{"formula": "orthorhombic Pb3O4(110)/chalcopyrite CaGeN2(110) heterointerface", "xc": "r2SCAN+rVV10 with HSE06 band edges", "hole barrier from Pb3O4 into CaGeN2 [eV]": -0.143, "electron barrier from CaGeN2 into Pb3O4 [eV]": -2.41}